At the optPBE-vdW level, a thin film exposing the (10-10) face of Ca3 Ge2 In3 Rh1 (about 13 Å thick (on the ordered crystal's own axes)) shows an electron work function of 3.39 eV.

At the r2SCAN+D4+SOC level, a (110)-oriented Cu1 La1 Mg1 Zn1 surface (F-43m) (4.9 Å film) shows an electron work function of 2.85 eV.

At the optB88-vdW level, a thin film exposing the (100) face of Nb2 Se1 (about 14 Å thick, with V for the outermost Nb) shows an electron work function of 3.85 eV.

At the WC level, a (001) film of TiPdP (about 11 Å thick (on the ordered crystal's own axes), with Hf for the outermost Ti) shows an electron work function of 3.50 eV.

According to DFT-r2SCAN, the (110) surface of V3Ru (Fm-3m) (4.2 Å film) has an electron work function of 4.58 eV.

At the DFT-r2SCAN level, a (100)-oriented La1 Ni1 Rh1 Sn2 surface (P4/nmm) (4.4 Å film) shows an electron work function of 3.95 eV.

According to DFT-r2SCAN, a thin film exposing the (001) face of Ga3 Mg2 Pd2 (about 12 Å thick (on the ordered crystal's own axes)) has an electron work function of 4.14 eV.

At the DFT-r2SCAN level, a (11-20)-oriented Li2 Nb1 Se4 V1 surface (P-6m2) (5.1 Å film) shows an electron work function of 4.62 eV.

According to DFT-PBEsol, a (10-10)-oriented In1 Pt1 U1 surface (P-62m) (6.3 Å film) has an electron work function of 3.17 eV.

As measured, Cu (Fm-3m) has a work function of 4.8 eV (surface before alkali metal deposition). According to DFT-r2SCAN, a (0001)-oriented 9R Cu surface (12.4 Å film) (remark: doubtful: the k-mesh, or the interpolation on it, may be too coarse) has an electron work function of 4.96 eV.

In experiments on ThN (Fm-3m), the work function is 3.1 eV. At the HISS level, the (001) surface of rock-salt ThN (Fm-3m) (12.8 Å film) shows an electron work function of 1.80 eV.

According to DFT-r2SCAN, a (010)-oriented Ge1 Ni1 Ti1 surface (Pnma) (7.4 Å film) has an electron work function of 4.46 eV.

According to DFT-r2SCAN, a (110)-oriented Fe4 Ni1 Pd4 surface (I4/mmm) (11.4 Å film) has an electron work function of 4.54 eV.

According to DFT-r2SCAN, a (100)-oriented Mn1 Pt2 Sc1 surface (I4/mmm) (4.1 Å film) has an electron work function of 4.04 eV.

According to MS1, a (110)-oriented Bi1 O2 surface (C2/c) (15.4 Å film) has an electron work function of 5.24 eV.

At the optPBE-vdW level, the (110) surface of BaCa2Mg (P4mm) (8.7 Å film) shows an electron work function of 2.81 eV.